Calculated properties

[DFT-r2SCAN] Ru interstitial in a-LaAlO₃, in the +1 charge state, mean over the most stable site of each cell (remark: this method missed its lab check; a learned potential made the glass): distance from Ru to its nearest atom = 2.04 Å